formula	space group	method	result
Rb3AcV2O8	P-3m1	r2SCAN	theoretical E_gap 4.0 eV
WMoI2Br4	Pmma	r²SCAN+U	formation energy from the elements -0.6 eV per atom
CuVF6	P21/c	r²SCAN+U	theoretical E_gap 0.3 eV
LiScSi2O6	C2/c	PBE	density 2.97 g cm⁻³; ΔE vs. competing phases 1 meV atom⁻¹; cohesive energy 6.27 eV per atom
double perovskite CuO₆Sr₂W	-	r²SCAN+rVV10	total magnetic moment per atom 0.0 Bohr magnetons per atom
AlBO₃	Pbca	r²SCAN0	formation energy from the elements -3.0 eV per atom
Ca2Bi	I4/mmm	HSE06	theoretical smallest direct gap 0.72 eV
cotunnite-type BaH₂	-	PBE	theoretical E_gap 2.9 eV
AgF₆FeLi	Pc	r2SCAN	maximum spin polarization of the current over all directions 0.0 %; max. AM spin splitting 0.00 eV; average altermagnetic spin splitting 0.000 eV; energy of the lowest non-altermagnetic order relative to the lowest altermagnetic order -4.5 meV per magnetic atom
Cs₂MoO₄	Fddd	HSE06	theoretical E_gap 6.1 eV
CaCoO₄Pr	I4mm	r²SCAN+U	volume per atom 12 A^3/atom
Al₂Ir	I4/mmm	r2SCAN	density 9.63 g cm⁻³; ΔE vs. competing phases 120 meV atom⁻¹; cohesive energy 5.53 eV per atom; Fermi-level density of states 0.29 per eV per atom
Ag2ZnSiO4	Pc	PBE	density 5.74 g cm⁻³; ΔE vs. competing phases 48 meV atom⁻¹; cohesive energy 4.30 eV per atom
AlFO₄S	P2₁2₁2₁	HSE06	formation energy from the elements -2.3 eV per atom
CuIr₃Re₂	Amm2	r2SCAN	total magnetic moment per atom 0.0 Bohr magnetons per atom
BiLuO₃	P2₁/m	r²SCANh	theoretical smallest direct gap 3.68 eV; density 10.27 g cm⁻³